First-principles data

HSE06 (partly with r2SCAN force constants) + T-matrix and Boltzmann transport predicts that Ba on In's site in ZnInGaO4 (R3m) (ordered model, charge -1, no free-carrier scattering, 1e20 defects/cm³, averaged over directions) (remark: the same calculation in r2SCAN missed its lab check on dopants that give free carriers; the defect's scattering is probably a little low; the real, disordered material conducts heat much less well) has a lattice thermal conductivity (T = 300 K, boundary mean free path Λ_b = 20 nm) of 5.24 W/m-K, a lattice thermal conductivity (T = 300 K, boundary mean free path Λ_b = 100 nm) of 8.86 W/m-K and a lattice thermal conductivity (T = 300 K, boundary mean free path Λ_b = 1000 nm) of 14.1 W/m-K.
HSE06 (partly with r2SCAN force constants) + T-matrix and Boltzmann transport predicts that substitutional Ba (Ba_C) in carbon (#227) (charge +2, 2 unpaired electrons, no free-carrier scattering) (remark: the same calculation in r2SCAN missed its lab check on dopants that give free carriers; leaves out scattering by the defect's spin or reorientation; rough, as it's largely extrapolated to long waves; from a small supercell, whose images affect the defect strongly) has a phononic thermal conductivity at room temperature with 1 × 10²¹ defects per cubic centimetre of 81.8 W/m-K.
PBEsol (partly with r2SCAN force constants) + T-matrix and Boltzmann transport gives carbon-site manganese in 4H-carborundum (4H, C(k) site, q = +1, 2 unpaired electrons, off-center Mn resembling an interstitial-vacancy pair, phonon-carrier scattering neglected, defect concentration 1×10²⁰ cm⁻³) (remark: the same calculation in r2SCAN missed its lab check on dopants that give free carriers; the defect's scattering is probably a little low; leaves out scattering by the defect's spin or reorientation; from a small supercell, whose images affect the defect strongly) a phonon thermal conductivity normal to the c-axis at room temperature of 146 W/m-K and a lattice thermal conductivity along the c axis at room temperature of 134 W/m-K.
HSE06 (partly with r2SCAN force constants) + T-matrix and Boltzmann transport predicts that substitutional Mo (Mo_Si) in elemental silicon (charge -1, 1 unpaired electron, no free-carrier scattering) (remark: the same calculation in r2SCAN missed its lab check on dopants that give free carriers; leaves out scattering by the defect's spin or reorientation; rough, as it's largely extrapolated to long waves; from a small supercell, whose images affect the defect strongly; the force constants are rough) has a phononic thermal conductivity at room temperature with 1 × 10²¹ defects per cubic centimetre of 27.2 W/m-K.